r²SCAN on r²SCAN+rVV10 geometries run on bare Co(0001) surface, surface Co atom (bonded to H and 9 Co, and to Si of the adsorbate; 0.1 Å above the adsorbate-free surface's top heavy atom; one of 2 alike) beside the adsorbed product of the step SiH3(NiPr2) → SiH3* + NiPr2*, coverage = 1.19/nm2 (remark: the product may have lower forms) finished: atoms-in-molecules (AIM) charge on Co in the ground state = -0.04 e, Co Bader charge (core-hole state, incl. hole charge) = -0.11 e, m_spin at the Co site (ground state) = 1.53 μ_B, on-site spin magnetic moment μs of Co (XPS final state, with core hole) = 0.37 μ_B
r²SCAN on r²SCAN+rVV10 geometries run on bare monoclinic HfO2(-111), Co atom (in C11H10Co2O5; bonded to 4 C and Co, and to O of the surface) of the adsorbed product of the step CCTBA → CO* + C11H10Co2O5* (CCTBA dissociates at its Co-C bond), coverage 0.76 per nm² (remark: the product may have lower forms) finished: atoms-in-molecules (AIM) charge on Co in the ground state = 0.67 e, Co Bader charge (core-hole state, incl. hole charge) = 0.50 e, adsorbate's uptake of Bader electrons in response to core ionisation (overstates the charge transfer) = 0.20
r2SCAN run on Co atom dissolved interstitially in amorphous ZrO₂, charge state q = +2, arithmetic mean over cells (remark: a learned potential made the glass) finished: QTAIM charge of Co at the transition state of migration = 1.25 e, total spin moment at the transition state (TS) of the hop = 3 μ_B, nearest-neighbour distance of Co at the migration saddle point = 1.87 Å, distortion energy of the amorphous matrix at the saddle point for migration = 3.81 eV
r2SCAN run on Co atom dissolved interstitially in amorphous As₂Se₃, q = +1, ensemble mean over amorphous models, lowest-energy site in each (remark: a learned potential made the glass; the guest binds to a flaw of the glass in some cells) finished: atoms-in-molecules (AIM) charge on Co = 0.54 e, total magnetic moment = 1 μ_B